First-principles data

HfZrO4 in Pc, Ta on Hf's site next to interstitial H, polar orthorhombic phase, Hf and Zr in alternate (001) planes, charge -1, spin 1/2, about C1 symmetry | DD-PBE0 on HSE06 geometries | net spin on all the H atoms: 0.05 electrons | net spin on all the Hf atoms: 0.04 electrons | net spin on all the O atoms: 0.22 electrons | net spin on all the Ta atoms: 0.65 electrons | net spin on all the Zr atoms: 0.04 electrons
ZrSiO4 in I41/amd, interstitial H next to interstitial H, charge +1, spin 1/2, about C1 symmetry | DD-PBE0 on HSE06 geometries (remark: this charge is never the stable one) | net spin on all the H atoms: 0.02 electrons | net spin on all the O atoms: 0.22 electrons | net spin on all the Si atoms: 0.02 electrons | net spin on all the Zr atoms: 0.74 electrons